DD-RSH-CAM run on ordered Ge0.25Si0.75 (P-4m2), point defect Bi(Ge), an ordered alloy finished: Bi–Si nearest-neighbour bond length for charge +1 = 2.60 angstrom, Bi displacement from the ideal lattice site, charge state +1 = 0.01 angstrom, Bi–Si nearest-neighbour bond length for charge 0 = 2.63 angstrom, Bi displacement from the ideal lattice site, charge state 0 = 0.05 angstrom